Compound & Symmetry & Functional & ε′(633 nm) & Imaginary part of the relative permittivity at 633 nm \\
\hline
Ca$_{3}$Mg$_{7}$Sn$_{4}$ & C2/m, #12 & DFT (r2SCAN) & 6.6 & 25 \\